First-principles data

an O vacancy in a stack of amorphous SiO2 between TaN(001) electrodes with 4.0 more O per nm², 3.9 Å from the electrode's outer plane at interface 1, in the amorphous SiO2, at a site bonded to 2 Si, 8.0×10¹³ per cm² | LAK (remark: one site in one model; in the electrode's N vacancy, the O ends in a void beside the site; not checked against measurements) | ΔE(O at this site → O interstitial inside the metal electrode), negative if downhill: 3.17 eV | ΔE(O at this site + existing V_N in electrode → O on the N site), negative if downhill: 3.49 eV
Pd2Si (P-62m), free-standing 0.96 nm diameter [0001] nanowire, 18 atoms per repeat, as Pd12Si6 | r2SCAN | density of states at the Fermi level: 0.374 states/(eV atom)
VSi2 (P6_222), (10-13) surface plane, outer planes as cut: Si/Si2/V/Si2 at depths of 0.0/0.3/0.6/0.9 Å | rev-vdW-DF2 (remark: not checked against measurements) | E_vac − E_F: 4.9 eV [measured: VSi2 (P6222): work function 3.2 eV (298 K)]
amorphous In-Ga oxide (In:Ga = 1:2), In atom (neighbours O at 2.12, 2.15, 2.19, 2.20 and 2.35 Å; H at 1.97 Å; nearest metal Ga at 3.02 Å; 1.97 Å from the defect) at an O vacancy holding two H (charge 0; as two H on metals; the missing O was bonded to 1 In and 2 Ga; nearest metals Ga at 1.9 Å, In at 2.4 Å, In at 3.1 Å, Ga at 3.3 Å and Ga at 3.4 Å) | HSE06 ΔSCF on r2SCAN geometries (remark: not checked against measurements; a learned potential made the glass; includes a lasting rearrangement of the glass) | In 3d core-level binding energy shift relative to the In average in the defect-free film: -0.52 eV
slab of Si(110) whose top-layer atoms are each capped with one H, etch step (*Si)(*SiH)2SiH + HBr(g) → (*SiH)2SiHBr + *SiH (HBr breaking the Si-Si back bond), 1.25 nm² cell | rev-vdW-DF2//r2SCAN+rVV10 (remark: not checked against measurements) | adsorption energy E_ads before reaction (negative = exothermic): -0.16 eV | reaction energy ΔE_r (product relative to isolated reactants): -0.44 eV
180° domain wall on (010) in polar orthorhombic (Pca21) HfO2, with the tetragonal pattern reversed and the polar layers in register, which is locally Pbca, strained across the polar axis by 0% along a and +3% along b | HSE06 on r2SCAN+rVV10 geometries (remark: not checked against measurements) | domain-wall energy: 5.9 mJ/m² | barrier for rigid one-step wall motion, O staying in its cation tetrahedron: 549.7 mJ/m²
elementary step Ru(PF2)2(PF3)2* + * → Ru(PF2)2(PF3)* + PF3* on Ru(0001) | harmonic transition-state theory on RPBE//rev-vdW-DF2 (remark: a ligand is bound by another atom than usual) | log₁₀(k_−1/s⁻¹), reverse step, per site with θ = 1 for each reacting adsorbate, T = 300 °C: 2.2
SrO termination of the clean tetragonal SrTiO3(001) surface, etch step CH2F2(g) → CH2F (on 1 O and 1 Sr) + F (on 2 Sr) (CH2F2 breaking its C-F bond), 1.21 nm² cell | HSE06-D3(BJ)//r2SCAN+rVV10 (remark: not checked against measurements) | ΔE‡ relative to the adsorbed state: 2.16 eV | ΔE_TS (relative to the separated reactants): 1.63 eV | reverse reaction barrier: 3.96 eV